formula, system, method, remark, result
Ge–Sn bond oxidation in GeF3-SnH3 (GeSn cluster model) by aqueous H2O2, "3 additional explicit water molecules, 1 M etchant, stepwise oxidation", ωB97M-V/C-PCM//B3LYP-D4, this method missed its lab check, "Gibbs energy of the fourth transition state relative to the separated reactants (Ge-O forms and O-O breaks, 25 °C) 91.3 kJ/mol"
Si-O bond breaking by F⁻(aq) in SiO2 modeled as a SiF3-OSiH3 cluster, "1 further explicit water, etchant at 1 mol/L, associative path", PBE0-D3(BJ)/SMD//B3LYP-D4, "this method missed its lab check; with so few waters the separated reactants lie too high, so the etchant seems too reactive", "Gibbs free energy of the fourth transition state (Si-O bond cleavage) relative to the separated reactants at 25 °C -22.9 kJ/mol; relative Gibbs energy of the post-reaction complex (25 °C, separated reactants as zero) -59.9 kJ/mol"
"aqueous Si–N cleavage in a silicon nitride cluster model (ring SiF2NH(SiH2NH), site SiF2-NH, etchant H3PO4)", "3 extra explicit H2O, [etchant] = 1 M, associative pathway", ωB97M-V/SMD//B3LYP-D4, this method missed its lab check, "ΔG(TS4) vs. separated reactants (Si-O formation, 25 °C) -20.7 kJ/mol; Gibbs free energy of the fourth intermediate (adduct) relative to the separated reactants at 25 °C -97.1 kJ/mol; ΔG(TS5, Si-N breaking) at 25 °C relative to separated reactants -85.1 kJ/mol; relative Gibbs energy of the post-reaction complex (25 °C, separated reactants as zero) -92.0 kJ/mol"